{"compound": "the gas-phase dissociative ionization e⁻ + nHexNH2 → CH3CH2CH2CH2CH2CHNH2 + H⁺ + 2 e⁻", "system": "parent molecule: hexylamine", "method": "PBE0-D3(BJ)//ωB97X-D3(BJ)", "0 K thermochemical threshold energy [eV]": 17.34}
{"compound": "InH⁺ formation from gas-phase InH2 (e⁻ + InH2 → InH⁺ + H + 2e⁻)", "method": "PBE0-D3(BJ)//ωB97X-D3(BJ)", "remark": "not checked against measurements", "0 K thermochemical threshold energy [eV]": 9.34}
{"compound": "gas-phase dissociative ionization e⁻ + GaH2(SiMe3) → GaH(SiMe3)⁺ + H + 2 e⁻", "method": "PBE0-D3(BJ)//ωB97X-D3(BJ)", "remark": "not checked against measurements", "0 K thermochemical threshold energy [eV]": 9.02}
{"compound": "TiHF⁺ formation from gas-phase TiH2F (e⁻ + TiH2F → TiHF⁺ + H + 2e⁻)", "method": "ωB97M-V//ωB97X-D3(BJ)", "remark": "not checked against measurements; an electronic state is unsure", "0 K thermochemical threshold energy [eV]": 10.28}
{"compound": "electron-induced heterolytic cleavage OsOF3 → OsF3⁺ + O⁻ in the gas phase", "method": "r2SCAN-D4//ωB97X-D3(BJ)", "remark": "not checked against measurements", "0 K thermochemical threshold energy [eV]": 13.79}
{"compound": "the gas-phase dissociative electron attachment e⁻ + RuO2H2 → RuO2H⁻ + H", "method": "ωB97M-V//ωB97X-D3(BJ)", "remark": "not checked against measurements", "0 K thermochemical threshold energy [eV]": -0.03}
{"compound": "gas-phase dissociative electron attachment e⁻ + n-C3F7OCF=CF2 → CF2CFOCF2CF2 + CF3⁻", "system": "parent molecule: perfluoro(propyl vinyl ether)", "method": "B2GP-PLYP-D3(BJ)//ωB97X-D3(BJ)", "remark": "not checked against measurements", "0 K thermochemical threshold energy [eV]": 2.14}
{"compound": "the gas-phase dissociative electron attachment e⁻ + Mo(NtBu)2Br → Mo(NtBu)Br + NtBu⁻", "method": "ωB97M-V//ωB97X-D3(BJ)", "remark": "not checked against measurements", "0 K thermochemical threshold energy [eV]": 4.03}
{"compound": "gas-phase DEA channel LaCl2(SH) + e⁻ → LaCl2⁻ + SH", "method": "r2SCAN-D4//ωB97X-D3(BJ)", "remark": "not checked against measurements", "0 K thermochemical threshold energy [eV]": 2.70}
{"compound": "the gas-phase dissociative ionization e⁻ + MoH2Cl4 → MoH2Cl3 + Cl⁺ + 2 e⁻", "method": "CCSD(T)//ωB97X-D3(BJ)", "remark": "not checked against measurements; some of this molecule's thresholds have a large triples correction; the neutral has a lower form", "0 K thermochemical threshold energy [eV]": 14.84}
{"compound": "loss of Cl⁻ from MoOCl(OH) on gas-phase electron attachment to leave neutral MoO(OH)", "method": "ωB97M-V//ωB97X-D3(BJ)", "remark": "not checked against measurements", "0 K thermochemical threshold energy [eV]": 0.76}
{"compound": "gas-phase dissociative electron attachment e⁻ + SnMe2(OMe) → SnMe(OMe)⁻ + CH3", "method": "CCSD(T)//ωB97X-D3(BJ)", "remark": "not checked against measurements", "0 K thermochemical threshold energy [eV]": 0.53}
{"compound": "gas-phase DEA channel MoO2Cl2(AsH3) + e⁻ → MoO2Cl2⁻ + AsH3", "method": "ωB97M-V//ωB97X-D3(BJ)", "remark": "not checked against measurements", "0 K thermochemical threshold energy [eV]": -2.75}
{"compound": "dissociative electron attachment to gas-phase InCl2(OCH2CF3) forming OCH2CF3⁻ and InCl2", "method": "r2SCAN-D4//ωB97X-D3(BJ)", "remark": "not checked against measurements", "0 K thermochemical threshold energy [eV]": 0.55}
{"compound": "the gas-phase dissociative ionization e⁻ + Si(SiH3)Cl3 → SiCl3 + SiH3⁺ + 2 e⁻", "method": "PBE0-D3(BJ)//ωB97X-D3(BJ)", "remark": "not checked against measurements", "0 K thermochemical threshold energy [eV]": 11.42}
{"compound": "gas-phase reaction e + C2F5I → C2F5 + I⁺ + 2e", "system": "parent molecule: pentafluoroiodoethane", "method": "B2GP-PLYP-D3(BJ)//ωB97X-D3(BJ)", "remark": "this method's mean absolute error is over its lab check's limit", "0 K thermochemical threshold energy [eV]": 12.40}